Relaxed structures from a DFT study of P on Ge's site next to a vacancy of Ge in GeO2 (P3121)

They can include metastable forms, forms that only their symmetry keeps from distorting, and reference structures, such as a clean host or a free molecule. Many lattices were held, and may come from another functional. Learned potentials proposed many of the starting structures, and made any amorphous part.

A supercell with the defect (40 Ge, 84 O and 1 P atoms, charge -3), relaxed in r2SCAN:
125
Lattice="-2.4936 4.3191 -11.3491 12.4682 -4.3191 0 -9.9746 -8.6383 0" pbc="T T T"
Ge 1.355 -6.235 -11.333
Ge -6.127 -2.094 -11.321
Ge -1.188 -1.69 -11.258
Ge -3.431 -6.493 -11.239
O -4.243 -4.859 -10.958
O 7.672 0.629 -11.016
O -6.853 -0.571 -10.899
O 3.528 -0.409 -10.909
O 0.829 -4.651 -10.789
O -9.174 -4.726 -10.736
O -2.012 -0.232 -10.737
O 1.245 1.16 -10.167
O 3.815 -3.003 -10.07
O 1.149 -7.324 -9.97
O -6.245 -3.155 -9.945
O -1.226 -2.866 -9.949
O -4.031 -7.012 -9.557
Ge 2.373 -0.071 -9.629
Ge -5.176 -4.506 -9.54
Ge 4.737 -4.367 -9.478
Ge -10.295 -4.32 -9.439
Ge -0.221 -4.206 -9.45
Ge 7.096 0.272 -9.402
O -4.33 1.305 -9.424
Ge -3.067 0.125 -9.328
O 1.349 -1.396 -9.112
O -1.27 -5.522 -8.963
O 6.282 -1.224 -9.046
O -1.302 2.959 -8.97
O -6.367 -5.632 -8.899
O 3.569 -5.542 -8.891
O -3.851 -1.417 -8.944
O 5.819 -4.001 -8.165
O -1.686 -8.149 -8.093
O -4.181 -4.088 -8.13
O 3.199 0.345 -8.137
O -1.825 0.393 -8.066
O -9.432 -3.823 -7.986
O 0.742 -3.85 -8.021
Ge 6.845 -2.555 -8.011
Ge -6.114 -6.767 -7.595
Ge -3.638 -2.509 -7.609
Ge 1.466 -2.307 -7.61
Ge -1.138 -6.575 -7.549
Ge 3.647 -6.58 -7.469
Ge -1.189 1.931 -7.545
O -1.95 -2.595 -7.145
O 3.105 -2.617 -7.128
O 0.489 1.734 -7.066
O -7.141 -2.556 -7.049
O -4.531 -7.131 -6.946
O 0.479 -6.648 -6.909
O 8.163 -2.841 -6.866
O 5.802 -1.831 -6.513
O 0.553 -1.521 -6.324
O 0.549 -10.25 -6.162
O -6.963 -6.105 -6.199
O -2.076 -5.938 -6.209
O -4.502 -1.933 -6.189
O 2.89 -5.835 -6.068
Ge 4.201 -1.95 -5.907
Ge -1.105 -1.816 -5.82
Ge -8.613 -6.306 -5.663
Ge -3.683 -6.313 -5.658
Ge 6.294 -6.333 -5.698
Ge 8.896 -1.944 -5.579
Ge 1.222 -5.97 -5.438
O 3.497 -0.42 -5.297
O -1.771 -0.274 -5.284
O -1.719 -9.005 -5.166
O -4.405 -4.785 -5.226
O 3.365 -9.043 -5.087
O 5.864 -4.752 -5.112
O 0.605 -4.507 -4.76
O -8.685 -7.513 -4.38
O 3.926 -2.912 -4.442
O -1.358 -2.793 -4.415
O 1.198 -7.287 -4.261
O -6.423 -3.094 -4.332
O -3.736 -7.314 -4.214
O 8.794 -2.934 -4.13
Ge 2.452 -0.107 -3.928
Ge 2.281 -8.564 -3.778
Ge -5.368 -4.384 -3.816
Ge 4.802 -4.266 -3.804
Ge 9.807 -4.328 -3.773
Ge -2.669 -8.621 -3.744
O 1.331 -9.968 -3.386
O 1.519 -1.5 -3.357
O -6.366 -5.717 -3.265
O 3.69 -5.512 -3.262
Ge -0.576 -3.933 -3.331
O -3.658 -1.358 -3.287
O -1.29 -5.553 -3.194
O 6.336 -1.339 -3.23
O -6.654 -8.333 -2.455
O -4.344 -4.005 -2.473
O 10.881 -3.911 -2.46
O -1.618 -8.216 -2.411
O 5.726 -3.897 -2.362
O 3.205 -8.097 -2.349
O 0.849 -3.561 -2.266
Ge -3.331 -2.608 -2.059
Ge 1.355 -10.945 -1.91
Ge -6.111 -6.772 -1.883
O -1.706 -3.181 -1.927
P 1.44 -2.157 -1.905
Ge -1.101 -6.646 -1.847
Ge 3.824 -6.537 -1.836
Ge 6.456 -2.396 -1.822
O 2.943 -2.521 -1.495
O 3.035 -11.098 -1.419
O -4.453 -7.046 -1.398
O 5.499 -6.842 -1.403
O 0.568 -6.71 -1.341
O 8.02 -2.815 -1.226
O 0.791 -1.337 -0.878
O 0.428 -10.008 -0.769
O -4.501 -10.296 -0.557
O 8.268 -6.279 -0.635
O -6.934 -6.135 -0.469
O 2.974 -5.785 -0.479
O -1.98 -6.117 -0.431
Ge 6.596 -6.306 -0.129
Ge 3.825 -1.928 -0.062
